{"formula": "orthorhombic Sr₂CaRh", "sg": "No. 63", "xc": "LDA", "ρ [g/cm³]": 4.19, "signed distance to the hull of all other phases (positive above) [meV atom⁻¹]": 22, "total DOS at the Fermi energy [per eV per atom]": 0.68}
{"formula": "monoclinic Sr₂CdBr₆", "sg": "No. 14", "xc": "r²SCAN+rVV10", "ρ [g/cm³]": 4.69, "signed distance to the hull of all other phases (positive above) [meV atom⁻¹]": 7, "cohesive energy per atom [eV atom⁻¹]": 3.53}
{"formula": "monoclinic Sc₅GeSe₅", "sg": "No. 12", "xc": "r2SCAN", "ρ [g/cm³]": 4.73, "signed distance to the hull of all other phases (positive above) [meV atom⁻¹]": -18, "cohesive energy per atom [eV atom⁻¹]": 5.12, "total DOS at the Fermi energy [per eV per atom]": 0.23}
{"formula": "cubic FeBe₃", "sg": "No. 221", "xc": "r2SCAN", "ρ [g/cm³]": 4.03, "signed distance to the hull of all other phases (positive above) [meV atom⁻¹]": 12, "cohesive energy per atom [eV atom⁻¹]": 4.18, "total DOS at the Fermi energy [per eV per atom]": 0.19}
{"formula": "orthorhombic PtAg₃", "sg": "No. 47", "xc": "r2SCAN", "ρ [g/cm³]": 12.94, "signed distance to the hull of all other phases (positive above) [meV atom⁻¹]": 27, "cohesive energy per atom [eV atom⁻¹]": 3.59, "total DOS at the Fermi energy [per eV per atom]": 0.33}
{"formula": "Gd2In5", "sg": "Cmmm", "xc": "r2SCAN", "ρ [g/cm³]": 8.37, "signed distance to the hull of all other phases (positive above) [meV atom⁻¹]": 10, "cohesive energy per atom [eV atom⁻¹]": 3.40, "total DOS at the Fermi energy [per eV per atom]": 0.40}
{"formula": "Sc5Si4", "sg": "P41212", "xc": "r2SCAN", "ρ [g/cm³]": 3.28, "signed distance to the hull of all other phases (positive above) [meV atom⁻¹]": 17, "cohesive energy per atom [eV atom⁻¹]": 5.14, "total DOS at the Fermi energy [per eV per atom]": 0.64}
{"formula": "rhombohedral Sb₄Te₂S", "sg": "No. 166", "xc": "vdW-DF-cx", "ρ [g/cm³]": 6.26, "signed distance to the hull of all other phases (positive above) [meV atom⁻¹]": 8, "total DOS at the Fermi energy [per eV per atom]": 0.02}
{"formula": "hexagonal ZrNi₂Zn₃", "sg": "No. 191", "xc": "r2SCAN", "ρ [g/cm³]": 8.01, "signed distance to the hull of all other phases (positive above) [meV atom⁻¹]": -16, "cohesive energy per atom [eV atom⁻¹]": 3.59, "total DOS at the Fermi energy [per eV per atom]": 0.73}
{"formula": "tetragonal Ba₄TiSn₃O₁₂", "sg": "No. 123", "xc": "r2SCAN", "ρ [g/cm³]": 6.91, "signed distance to the hull of all other phases (positive above) [meV atom⁻¹]": 7, "cohesive energy per atom [eV atom⁻¹]": 5.53}
{"formula": "monoclinic NiV₂O₆ (nickel metavanadate)", "sg": "No. 12", "xc": "r²SCAN+U", "ρ [g/cm³]": 4.29, "signed distance to the hull of all other phases (positive above) [meV atom⁻¹]": 11}
{"formula": "rhombohedral Li₂Si", "sg": "No. 166", "xc": "r2SCAN", "ρ [g/cm³]": 1.38, "signed distance to the hull of all other phases (positive above) [meV atom⁻¹]": 37, "cohesive energy per atom [eV atom⁻¹]": 2.84, "total DOS at the Fermi energy [per eV per atom]": 0.17, "expt.": "Li2Si (C2/m): density = 1.364 g/cm³"}
{"formula": "CdGa10O16", "sg": "R3m", "xc": "r2SCAN", "ρ [g/cm³]": 6.11, "signed distance to the hull of all other phases (positive above) [meV atom⁻¹]": 27, "cohesive energy per atom [eV atom⁻¹]": 4.74}
{"formula": "orthorhombic MgTi₃N₄", "sg": "No. 65", "xc": "r2SCAN", "ρ [g/cm³]": 4.87, "signed distance to the hull of all other phases (positive above) [meV atom⁻¹]": -2, "cohesive energy per atom [eV atom⁻¹]": 6.13, "total DOS at the Fermi energy [per eV per atom]": 0.31}
{"formula": "orthorhombic Y₁₁Ag₄In₉", "sg": "No. 65", "xc": "r2SCAN", "ρ [g/cm³]": 6.68, "signed distance to the hull of all other phases (positive above) [meV atom⁻¹]": 8, "cohesive energy per atom [eV atom⁻¹]": 3.82, "total DOS at the Fermi energy [per eV per atom]": 0.59}
{"formula": "hexagonal TaS₂ (tantalum(IV) sulfide)", "sg": "No. 194", "xc": "r2SCAN", "ρ [g/cm³]": 6.61, "signed distance to the hull of all other phases (positive above) [meV atom⁻¹]": -20, "cohesive energy per atom [eV atom⁻¹]": 5.82, "total DOS at the Fermi energy [per eV per atom]": 0.55, "expt.": "density = 6.86 g/cm³ (hexagonal); TaS2 (phase not stated): cohesive energy = 5.87 eV per atom"}